Simulation summary

Calculations on TaRhSn [F-43m] (temperature: 900, doping: 20) with r²SCAN with spin-orbit coupling yield an n-type conductivity mass at 900 K and a doping level of 10²⁰ cm⁻³ of 0.55 m0, a power factor S²σ at optimal electron doping at 900 K for a relaxation time of 10 fs of 36.8 μW/(cm K²), a peak thermoelectric power factor (PF) for electrons along the most favorable axis at 900 K with a constant relaxation time of 10 fs of 36.8 μW/(cm K²), a hole conductivity effective mass m*_c (p = 10²⁰ cm⁻³, T = 900 K) of 1.52 m0, a (S²σ)_max for hole doping (CRTA, τ = 10 fs, T = 900 K) of 144.4 μW/(cm K²) and a (S²σ)_max for hole doping along the highest-PF axis (CRTA, τ = 10 fs, T = 900 K) of 144.4 μW/(cm K²).